Computed values

r2SCAN ΔSCF on r2SCAN+rVV10 geometries run on amorphous HfO2 with 6.7 OH per nm², surface Hf atom (bonded to 6 O, and to O of the adsorbate; 3.2 Å below the adsorbate-free surface's top heavy atom) beside intact adsorbed acetylacetone (enol), coverage 0.84 per nm² (remark: its lab check passed, but had no case like this; one small patch, and a learned potential made the glass; its calibration, in a metal, may not carry over; less sure for a transition metal in a compound) finished: Hf 4f7/2 BE (vs. E_vac of the adsorbate-free surface, one-point calibration to experiment) = 20.85 eV